DFT results

crystal & space group & system & functional & remark & result \\
\hline
ordered Ba0.25Ca0.75Te & Cmmm & - & r2SCAN & doubtful & electron effective mass 0.38 mₑ \\
Sb2AsTe & P2/m & P2/m order with 67% unlike pairs & RPA@r²SCAN & doubtful: it includes the strain energy of another functional's geometry & total energy with respect to the R-3m-ordered phase 57.30 meV atom⁻¹ \\
InTlPd4Hf4Sb2 & I-4 & - & r2SCAN & - & heat of formation -0.68 eV atom⁻¹ \\
Co3Ir4V & I4/mmm & - & PET-OMat-S (machine-learned potential) & without LO-TO splitting & highest phonon wavenumber at q = 0 (without LO–TO splitting) 286 1/cm \\
PdGe4 & P3121 & - & r²SCAN+rVV10 & doubtful: the average over energy may be far from the value at the Fermi level itself, and can even change the other way & average DOS within approximately ±0.4 eV of the Fermi level 0.319 states/eV per atom \\
PtNiPd2Ge2 & P-4m2 & - & MACE-MPA-0 (machine-learned potential) & - & elastic constant C44 28.14 GPa; Poisson's ratio from the Hill-averaged bulk and shear moduli 0.404; longitudinal acoustic velocity (polycrystalline average) 4.304 km/s; vt (polycrystal) 1.727 km/s; Debye temperature (elastic) 236.0 K \\
Cr2Y2B3 & C2/m & - & PET-OMat-S (machine-learned potential) & - & heat of formation -0.12 eV atom⁻¹ \\
Fe8Ti4Eu & I4/mmm & - & PBE+U & - & mean atomic volume 14.1 A^3/atom \\
CuFeTa2 & P4/mmm & - & PBEsol+DMFT & - & largest screened d-shell local moment in the paramagnetic phase 0.975 μ_B; highest instantaneous on-site magnetic moment of the d electrons 1.906 μ_B; mass enhancement m*/m 2.162 \\
BiLa4As2Te & Imma & - & r2SCAN & - & density ρ 6.636 g/cm³; average nearest-neighbor distance 3.143 Å; unit-cell parameter a 9.008 Å; unit-cell parameter b 12.77 Å; cell length c 9.066 Å \\
CBr3F3Ge & C2/m & at 4 GPa & HSE06+D3 & - & mean atomic volume 19.8 A^3/atom \\
W5Ti7 & Cmmm & - & r2SCAN & - & mean atomic volume 16.4 A^3/atom \\